Calculated properties

the gas-phase dissociative electron attachment e⁻ + CrO2(NEtMe)2 → CrO2(NEtMe) + NEtMe⁻
functional: ωB97M-V//ωB97X-D3(BJ)
remark: not checked against measurements; the double hybrid and the other functionals disagree
0 K thermochemical limit for the reaction: 1.55 eV

monoclinic ZrO2 (space group P21/c), Cr on Zr's site, charge 0, spin 1, about C1 symmetry, nucleus: O with 3 Zr at 2.06 to 2.15 Å, 2.8 Å from the atom with the most spin
functional: DFT-HSE06
isotropic ¹⁷O HFCC: -2.42 MHz
axial component of the ¹⁷O hyperfine tensor, (A∥ − A$_{iso}$)/2: -1.08 MHz
¹⁷O nuclear quadrupole coupling e²Qq/h: 2.03 MHz
asymmetry parameter of the electric-field-gradient (EFG) tensor: 0.29
integrated spin magnetization in the atom's Voronoi volume: 0.008 electrons
s-projected spin magnetization within the atom's PAW sphere: 0.001 electrons

bare rutile TiO$_{2}$(110), ordered monolayer of the amine C12H27N (R-NH2 → RNH2*, R = dodecyl), grafting density 5.23 molecules/nm², 2 per simulation cell
functional: optB88-vdW on rev-vdW-DF2 geometries
remark: this kind of calculation missed its lab check; sensitive to the slab's thickness; such changes were mostly too negative; not every molecule is bonded to the surface
ΔΦ (vacuum level shift, no band bending): -1.78 eV

the gas-phase protolysis BBr3 + CH3CH2OH → BBr2OCH2CH3 + HBr
functional: ωB97M-V//ωB97X-D3(BJ)
remark: this method missed its lab check on activation energies
298 K activation enthalpy for the singlet channel measured from the separated-reactant asymptote: 1.2 kJ/mol

ditantalum carbide (space group P$\bar{3}$m1, no. 164), vacancy-mediated migration of Sc, Ta-site substitutional–vacancy pair, vacancy also on the Ta site
functional: optB86b-vdW on r2SCAN geometries
remark: not checked against measurements
impurity–vacancy binding energy (positive if attractive): 0.51 eV

β-Ga2O3 (space group C2/m), Hf on Ga's site next to a vacancy of Ga, on the Ga site with 4 O neighbours at a mean 1.84 Å and the Ga site with 4 O neighbours at a mean 1.84 Å, net spin 2 μB at charge 0 and 1 μB at charge -1
functional: DFT-r2SCAN
remark: it has rearranged away from the named sites; one charge is never the lowest (negative U); such energies were too low in their lab check
vertical emission energy for recombination of a conduction band electron with the defect in charge state 0: 1.16 eV

amorphous Ga-Zn mixed oxide with a molar Ga-to-Zn ratio of 2:1, Ga atom (bonded to 4 O; 3.15 Å from the defect) at an O vacancy holding one H (charge +1; as H on metal; the missing O was bonded to 2 Ga and 1 Zn; nearest metals Ga at 1.6 Å, Zn at 2.4 Å, Ga at 2.4 Å, Ga at 3.1 Å and Ga at 3.1 Å)
functional: DFT-r2SCAN
remark: such values missed their lab check; a learned potential made the glass
nuclear quadrupole coupling constant C_Q of ⁷¹Ga: 15.9 MHz
EFG tensor asymmetry: 0.67

Ru(0001) with 0.25 ML of O in hcp hollows, (2×2), band of the Hf-N stretch of N bonded to two C, Hf and Ru (mixed with the skeletal bend at N bonded to two C, Hf and Ru; one mode per cell) at the reacting site after the step Hf(NMe2)4 → Hf(NMe2)3* + NMe2*, lateral cell size 1.0 nm²
functional: rev-vdW-DF2
remark: such values missed their lab check in r2SCAN+rVV10; the product may have lower forms
harmonic frequency: 510 cm^-1

amorphous In-Zn mixed oxide with a molar In-to-Zn ratio of 1:5, In atom (bonded to 5 O; to 4 O without the defect; 2.91 Å from the defect) at interstitial H (charge -1; as a hydroxyl; nearest metals Zn at 2.4 Å, Zn at 2.4 Å, In at 2.6 Å, Zn at 2.7 Å and In at 2.9 Å)
functional: DFT-r2SCAN
remark: such values missed their lab check, which had only other elements; a learned potential made the glass; it may ionize in a larger cell; metals trap two of the electrons, and in HSE06 such forms are almost never as stable as charge +1; the sign means little, as η is near 1
¹¹⁵In quadrupolar coupling constant C_Q: 245 MHz
EFG tensor asymmetry: 0.93

magnesia, vacancy–Li defect pair (VMg–LiMg), charge -1, spin 1, approx. C2v
functional: DD-PBE0 on HSE06 geometries
total spin-up minus spin-down population of the Li atoms: -0.01 electrons
total spin-up minus spin-down population of the Mg atoms: -0.01 electrons
total spin-up minus spin-down population of the O atoms: 2.01 electrons

amorphous In-Zn mixed oxide with a molar In-to-Zn ratio of 1:1, O atom (bonded to 1 In and 3 Zn; 3.77 Å from the defect) at an O vacancy with one H 2.3 Å away (charge -1; as H on metal; the missing O was bonded to 1 In and 3 Zn; the metals nearest to the vacant site are In at 1.9 Å, Zn at 2.0 Å, Zn at 2.2 Å, Zn at 2.2 Å and In at 3.0 Å)
functional: HSE06 on r2SCAN geometries
remark: such values missed their lab check; a learned potential made the glass; it may ionize in a larger cell; metals trap two of the electrons, and in HSE06 such forms are almost never as stable as charge +1
electric quadrupole coupling constant C_Q of the O-17 nucleus: 2.11 MHz

a-In–Ga–Zn–O with cation ratio In:Ga:Zn = 2:3:1, Zn atom (bonded to 5 O at 1.86 to 2.22 Å), no defects, quench #7
functional: DFT-r2SCAN
remark: such values missed their lab check; a learned potential made the glass
nuclear quadrupole coupling constant C_Q of ⁶⁷Zn: -31.6 MHz
EFG tensor asymmetry: 0.43

low-cristobalite SiO$_{2}$(101) carrying 4.9 single silanol (≡Si–OH) sites per nm², etch step (*O)2SiCl2 + Cl2(g) → (*O)SiCl3 + *OCl (Cl2 breaking the Si-O back bond; once the site has reacted with 1 HCl), periodic slab with a lateral area of 1.63 nm²
functional: transition-state theory on HSE06-D3(BJ)//r2SCAN+rVV10 with a ωB97M-V cluster correction
remark: r2SCAN+rVV10 missed its lab check on barriers; a lower path may exist; this method's largest rise lies between other states
log10 of the reaction rate per free site in s⁻¹ from the gas phase at 1 Torr and 25 °C: -50.2
log10 of the reaction rate per free site in s⁻¹ from the gas phase at 1 Torr and 250 °C: -27.9
log10 of the reaction rate per free site in s⁻¹ from the gas phase at 1 Torr and 600 °C: -15.9
log10(k/s⁻¹) for barrier crossing from the adsorbed state at 25 °C: -45.4
log10(k/s⁻¹) for barrier crossing from the adsorbed state at 250 °C: -21.0
log10(k/s⁻¹) for barrier crossing from the adsorbed state at 600 °C: -8.0

tungsten semicarbide (space group P$\bar{3}$1m, no. 162), vacancy-mediated migration of Bi, W-site substitutional–vacancy pair, vacancy also on the W site
functional: DFT-r2SCAN
remark: not checked against measurements; activation energies built on it missed their lab check
E$_{m}$ in the (001) plane: 4.33 eV
upper bound on the migration barrier for three-dimensional diffusion: 5.05 eV
E$_{saddle}$,max (solute hops) − E$_{min}$ (solute–vacancy pair): 4.33 eV

HfO$_{2}$ (orthorhombic, Pca21, polar) with 6.25% of the anions replaced by S, no external stress, supercell composition Hf$_{32}$O$_{60}$S$_{4}$
functional: r2SCAN+rVV10
remark: not checked against measurements
one third of the trace of the optical dielectric tensor: 5.15

rhodium aluminide (space group Pm$\bar{3}$m, no. 221), Fe substitutional on Al (FeAl), element-rich limits at μ$_{i}$ = μ$_{i}$(pure element) or where a vacancy formation energy reaches zero, other compounds neglected
functional: RPBE on r2SCAN geometries
remark: not checked against measurements
solution energy of Fe under Rh-rich conditions, relative to bulk Fe: -0.15 eV
solution energy of Fe under Al-rich conditions, relative to bulk Fe: 1.43 eV

CH$_{3}$CH$_{2}$I* → CH$_{3}$CHI* + H* on Rh(111) precovered with 9.9 F/nm², simulation cell of 1.01 nm² in the surface plane
functional: harmonic transition-state theory on r2SCAN+rVV10//rev-vdW-DF2
remark: the same calculation in rev-vdW-DF2 missed its lab check on clean surfaces' barriers; an adsorbed state may be short-lived; the slab's lower magnetic state isn't used
log10 k$_{b}$ (s⁻¹ per site, unit coverages) at 300 °C: 8.5

F⁻-mediated splitting of Ge(OH)$_{3}$-OGe(OH)$_{3}$ (GeO$_{2}$ model cluster) at its Ge–O bond under aqueous conditions, 1 further explicit water, etchant at 1 mol/L, associative path
functional: r2SCAN-D4/SMD//B3LYP-D4
remark: this method missed its lab check; with so few waters the barrier may be far off
Gibbs energy of activation at 25 °C taken as the largest increase from the reactants or any preceding minimum: 56.0 kJ/mol
decadic logarithm of the Eyring–Polanyi rate per bond in s⁻¹ at 25 °C with etchant at 1 mol dm⁻³: 3.0

a shorted capacitor of polar (Pca21) Hf0.5Zr0.5O2 (001) between Ti-ended TiN(111) electrodes, 8 cation planes thick, ordered alloy, rock-salt TiN strained to fit the film, abrupt single-domain model, polarization counted from cubic fluorite, with 1/2 O removed and 1/2 F added for each outermost cation at its top interface, polarized toward the top interface
functional: r2SCAN+rVV10
remark: not checked against measurements; the reference film became distorted at an interface; includes any change in the interface's reconstruction
energy change from the stoichiometric interface (relative to O2 and F2 at 0 K, uncorrected): 0.64 eV per O replaced

alpha-aluminium oxide, Ir at an interstitial site ($\mathrm{Ir_{i}}$), charge +3, atom: O with 3 Al at 1.85 to 2.10 Å and 1 Ir at 1.98 Å, 2.0 Å from the defect
functional: r2SCAN ΔSCF
remark: such values missed their lab check; metastable, as the same atoms form a lower defect
O 1s core-level binding energy shift from the defect-free crystal: 1.45 eV
initial-state component of the oxygen 1s XPS chemical shift, referenced to the defect-free host: 1.94 eV
final-state relaxation contribution to the O 1s BE shift from the perfect-lattice value: -0.49 eV

hydroxyl-covered monoclinic HfO$_{2}$(001) with a bridging OH density of 7.6 × 10¹⁴ cm⁻², C atom (bonded to 3 H and C) of intact adsorbed acetic acid, adsorbed at a surface density of 0.95 × 10¹⁴ per cm²
functional: r2SCAN ΔSCF on r2SCAN+rVV10 geometries
remark: not checked against measurements; at best metastable, as a reacted form is lower
ΔBE(C 1s) vs. C bonded to 3 H and C in AcOH(g): -0.40 eV
C 1s BE shift due to initial-state effects (ref. C bound to 3 H and C in AcOH vapour): 0.62 eV
relaxation contribution to the C 1s chemical shift, referenced to carbon bonded to 3 H and one C in the free AcOH molecule: -1.02 eV

Ca/Ti co-substituted wurtzite Al$_{0.67}$Sc$_{0.33}$N with cation-site fractions of 4.17% Ca and 4.17% Ti, zero stress, one Al$_{28}$Sc$_{16}$Ti$_{2}$Ca$_{2}$N$_{48}$ SQS supercell, best unconstrained minimum-energy path found for switching 48 f.u.
functional: DFT-r2SCAN
remark: not checked against measurements; its saddle is one of uniform reversal
polarization reversal barrier: 64.6 meV per formula unit

vacancy of oxygen at the 180-degree domain wall on (010) in polar orthorhombic (Pca21) Hf$_{0.5}$Zr$_{0.5}$O$_{2}$, with the tetragonal pattern kept and the polar layers in register, cations ordered in planes that alternate along c, at -1% biaxial strain across the polar axis, charge 0, defect at (0.25, 0.75, 0.25) of the non-polar parent's cell, 3-fold O site, one defect per 53 Å² of wall, wall moving with oxygen staying in its cation tetrahedron
functional: HSE06 on r2SCAN+rVV10 geometries
remark: not checked against measurements
barrier to domain-wall motion in the defect-free reference, same wall area: 0.094 eV

the reaction CH2CCHNCH2* → CH2CCHNCH* + H* on Al/Cu-terminated θ-CuAl2(101)
functional: optB88-vdW//rev-vdW-DF2
remark: the same calculation in rev-vdW-DF2 missed its lab check
transition-state energy relative to the adsorbed reactant: 1.15 eV
transition-state energy relative to the gas-phase reactant: -1.60 eV

Ge on Hf's site near the interface of monoclinic HfO2(001) on amorphous SiO2, 0.5 Å into monoclinic HfO$_{2}$ from interface 2, site bonded to 7 O
functional: TASK
remark: one site in one model; shallow levels aren't counted
equilibrium defect charge state for E$_{F}$ at the monoclinic HfO$_{2}$ VBM: 2 e
q$_{stable}$ (E$_{F}$ at CBM of m-HfO$_{2}$): -2 e

rutile SnO$_{2}$(110) after hydroxylation to 4.7 terminal and 4.7 bridging OH per nm² and Br exchange of 7.0 OH per nm², reaction OH(surface) + HBr(g) → Br(surface) + H2O(g), lateral cell area of 1.29 nm²
functional: HSE06//r2SCAN+rVV10
remark: not checked against measurements; sensitive to the slab's thickness
avg. reaction energy, zero to current coverage: -0.11 eV
average reaction energy from 4.7 per nm² to this coverage: 0.23 eV

transition state in the aqueous cleavage of the W-N bond of WO2(OH)-NHWO2OH (a cluster model of the oxidised surface of a nitride of W) by water, 3 further explicit waters, in pure water, hydrolysis; at this point: W-N breaks
functional: B3LYP-D4/C-PCM
distance between the central W and the leaving N: 3.584 Å
absolute value of the imaginary frequency: 36 cm^-1

gaseous Ir(CH3C(O)CHC(CH2)O)(acac)2, acac: acetylacetonate
functional: ωB97M-V//ωB97X-D3(BJ)
multiplicity of the electronic ground state: 2

amorphous In-Ga mixed oxide with a molar In-to-Ga ratio of 2:1, O atom (bonded to 2 In and 1 Ga; 3.66 Å from the defect) at an O vacancy (charge +2; the missing O was bonded to 3 In and 1 Ga; nearest metals Ga at 1.8 Å, In at 2.1 Å, In at 2.1 Å, In at 2.6 Å and Ga at 3.8 Å)
functional: LAK on r2SCAN geometries
remark: such values missed their lab check; a learned potential made the glass; includes a lasting rearrangement of the glass
electric quadrupole coupling constant C_Q of the O-17 nucleus: 5.05 MHz

amorphous In-Ga mixed oxide with a molar In-to-Ga ratio of 1:2, O atom (bonded to 2 In and 2 Ga at 1.85 to 2.26 Å), no defects, quench #8
functional: DFT-r2SCAN
remark: such values missed their lab check; a learned potential made the glass
electric quadrupole coupling constant C_Q of the O-17 nucleus: 2.98 MHz
EFG tensor asymmetry: 0.25

gallium(III) nitride, Zn–F defect pair (ZnGa–FN), charge +1, atom: F with 3 Ga at 2.12 to 2.18 Å and 1 Zn at 2.43 Å, part of the defect
functional: DFT-r2SCAN
F Bader charge q (ground state): -0.82 e

amorphous In-Ga-Zn oxide (In:Ga:Zn = 1:1:4), In atom (with a share of the trapped electrons; neighbours O at 2.07, 2.12, 2.30 and 2.40 Å; nearest metal In at 2.75 Å; 2.91 Å from the defect) at interstitial H (charge -1; as a hydroxyl; nearest metals Zn at 2.5 Å, In at 2.6 Å, Zn at 2.9 Å, In at 2.9 Å and Zn at 3.4 Å)
functional: DFT-r2SCAN
remark: such values missed their lab check, which had only other elements; a learned potential made the glass; metals trap two of the electrons, and in HSE06 such forms are almost never as stable as charge +1; includes a lasting rearrangement of the glass
¹¹⁵In quadrupolar coupling constant C_Q: -331 MHz
EFG tensor asymmetry: 0.47